Computed values

## vacancy-ordered double perovskite K2TiCl6, (111) surface plane, 16.9 Å film
TM results
calculated energy band gap: 2.35 eV